Calculated properties

low-density amorphous InGaZnO4 (5.24 g/cm³), O atom (bonded to 3 In and 1 Ga; 2.88 Å from the defect) at interstitial H (charge -1; as a hydroxyl; nearest metals Ga at 2.5 Å, In at 2.6 Å, In at 2.9 Å, Ga at 2.9 Å and In at 3.0 Å)
functional: LAK on r2SCAN geometries
remark: such values missed their lab check; a learned potential made the glass; metals trap two of the electrons, and in HSE06 such forms are almost never as stable as charge +1; includes a lasting rearrangement of the glass; the sign means little, as η is near 1
C_Q(¹⁷O): -2.19 MHz

a-In2O3, O atom (neighbours In at 2.13 Å (which has 5 O), In at 2.24 Å (5 O), In at 2.29 Å (5 O), In at 2.52 Å (6 O); 2.71 Å from the defect) at an O vacancy (charge +2; the missing O was bonded to 3 In; nearest metals In at 2.2 Å, In at 2.4 Å, In at 2.6 Å, In at 3.2 Å and In at 3.6 Å)
functional: HSE06 on r2SCAN geometries
remark: such values missed their lab check; a learned potential made the glass
C_Q(¹⁷O): -3.60 MHz
electric field gradient asymmetry parameter: 0.82

amorphous InGaZnO_x (In/Ga/Zn molar ratio 1/3/2), O atom (bonded to 2 In and 1 Ga; 3.03 Å from the defect) at interstitial H (charge +1; as a hydroxyl; nearest metals Ga at 2.4 Å, Ga at 2.5 Å, Ga at 2.5 Å, Ga at 2.7 Å and In at 3.2 Å)
functional: HSE06 on r2SCAN geometries
remark: such values missed their lab check; a learned potential made the glass
C_Q(¹⁷O): 5.95 MHz

a-In-Zn-O (cation ratio In:Zn = 1:1), O atom (of a hydroxyl; neighbours In at 2.20 Å (which has 4 O), In at 2.24 Å (6 O), In at 2.27 Å (5 O); H at 1.007 Å; 1.01 Å from the defect) at interstitial H (charge -1; as a hydroxyl; nearest metals Zn at 2.3 Å, In at 2.5 Å, In at 2.6 Å, In at 2.8 Å and In at 2.8 Å)
functional: LAK on r2SCAN geometries
remark: such values missed their lab check; a learned potential made the glass; metals trap two of the electrons, and in HSE06 such forms are almost never as stable as charge +1; includes a lasting rearrangement of the glass
C_Q(¹⁷O): -4.36 MHz
electric field gradient asymmetry parameter: 0.47